the reaction NH3* + O* → NH2* + OH* on Ir(111) precovered with 7.8 O per nm² (surface cell area 1.03 nm²) was studied in rev-vdW-DF2 (remark: not checked against measurements), where its ΔrE for separately adsorbed species equals 0.75 eV. Within HSE06 on r2SCAN+rVV10 geometries, Hf0.5Zr0.5O2 (polar orthorhombic Pca2₁) doped with La on 6.25% of the cation sublattice and charge-balanced by vacancies on 1.56% of O sites ((001) film, +1% biaxial strain, Hf15Zr15La2O63 SQS cell, homogeneous polarization switching via Pbcm with O crossing the cation planes) is found to have a calculated energy band gap (at the transition state) of 4.96 eV. Within HISS, a Sn-on-Si substitution in quartz (SiO2) (P3221) (N↑ − N↓ equivalent to 0 μB at q = 0 and 1 μB at q = -1) (remark: the same atoms are lower as another defect; this method missed its lab check) is found to have an acceptor level (0/-) above Ev of 7.14 eV and an acceptor level (0/-) below Ec of 1.84 eV. the reaction CH2NH* → CH2* + NH* on Si/Ti-terminated C54-TiSi2(131) (axes a < b < c) was studied in RPBE//rev-vdW-DF2, where its ETS − EIS, with the adsorbed reactant as initial state equals 1.21 eV and its transition-state level on the energy profile, with the gas-phase reactant as zero equals -0.27 eV. Within ωB97M-V/C-PCM//B3LYP-D4, the aqueous cleavage of the Ge-Si bond of GeH2(SiH3)-SiH3 (a cluster model of SiGe) by HF with acetic acid (3 further explicit waters, etchant at 1 mol/L, its parts already together, direct path with no adduct) (remark: this method missed its lab check) is found to have a G_rel of the reactant complex (RC) at 25 °C, with the infinitely separated reactants set to zero of 36.9 kJ mol⁻¹, a ΔG‡ relative to separated reactants (Ge–F forming, Ge–Si breaking, 4 H transfers, 25 °C) of 181.1 kJ mol⁻¹ and a free energy of the product complex with respect to the isolated reactants at 25 °C of 24.4 kJ mol⁻¹. Within LAK ΔSCF on r2SCAN geometries, an O atom (of a hydroxyl; neighbours Ga at 1.92 Å (which has 5 O), Zn at 2.07 Å (4 O), In at 2.52 Å (5 O); H at 0.992 Å; 0.99 Å from the defect) at interstitial H (charge +1; as a hydroxyl; nearest metals Zn at 2.3 Å, Ga at 2.4 Å, Zn at 2.7 Å, In at 2.8 Å and Ga at 2.9 Å) in amorphous 3:1:2 indium-gallium-zinc oxide (remark: a learned potential made the glass; without the cell's charged background, about 0.2 eV higher per unit of positive charge) is found to have an oxygen 1s core-level binding energy minus its mean value in the film without defects of 1.60 eV. Within transition-state theory on rev-vdW-DF2//r2SCAN+rVV10, the reaction N-H* + Ta(NtBu)(NMe2)3 → N-Ta(NtBu)(NMe2)2* + HNMe2 (Ta(NtBu)(NMe2)3 = (tert-butylimido)tris(dimethylamido)tantalum) on amorphous Si3N4 film surface with NH2 and NH site densities of 4.3 and 4.3 nm⁻², respectively (at a gas pressure of 10 Pa, in a 1.16 nm² simulation cell) (remark: this method missed its lab check on sticking probabilities; crowded by its periodic images; its edge-sharing tetrahedra may be unusually reactive; one patch of a glass that a learned potential made; the slab has a lower form) is found to have an activation energy for reaction out of the adsorbed state from the Arrhenius equation at 250 °C of 0.47 eV, a log10 k_fwd (k_fwd in s⁻¹, adsorbed reactant) at 250 °C of 6.6, a log kb (base 10, backward reaction, s⁻¹) at 250 °C of 7.2 and a log10 of the probability of reaction per gas-surface collision at 250 °C of -4.3. An O atom (bonded to 3 In; to 4 In without the defect; 3.73 Å from the defect) at interstitial H (charge -1; as a hydroxyl; nearest metals Zn at 2.4 Å, Zn at 2.4 Å, Ga at 2.6 Å, In at 2.9 Å and In at 3.5 Å) in low-density a-InGaZnO4 (ρ = 5.24 g/cm³) was studied in LAK on r2SCAN geometries (remark: such values missed their lab check; a learned potential made the glass; it may ionize in a larger cell; metals trap two of the electrons, and in HSE06 such forms are almost never as stable as charge +1), where its nuclear quadrupole coupling constant C_Q of ¹⁷O equals 4.51 MHz.